Computed values

With DFT-r2SCAN, we obtain for a Zn atom (bonded to 4 O; 3.29 Å from the defect) at an O vacancy holding one H (charge -1; as H on metal; the missing O was bonded to 1 In, 1 Ga and 1 Zn; nearest metals Ga at 1.8 Å, Zn at 2.1 Å, In at 2.6 Å, Zn at 2.7 Å and Zn at 3.3 Å) in a-InGaZnO4 (remark: not checked against measurements; a learned potential made the glass; it may ionize in a larger cell; metals trap two of the electrons, and in HSE06 such forms are almost never as stable as charge +1; includes a lasting rearrangement of the glass; without the cell's charged background, about 0.2 eV higher per unit of positive charge; with the core hole its sign may differ) a ΔEB(Zn 1s, initial state) with respect to the pristine-film Zn average of -0.05 eV and an initial-state Zn 1s core-level binding energy shift relative to the same atom in the defect-free structure of 0.43 eV.